{"formula": "amorphous ZrF₄", "case": "reaction Zr* + F* + HCl(g) → ZrCl* + HF(g) at a top Zr atom (originally bonded to 6 F), surface unit cell of 1.39 nm²", "xc": "r²SCAN+rVV10", "remark": "not checked against measurements; one site of one small amorphous model", "ligand-uptake reaction energy [eV]": 0.26}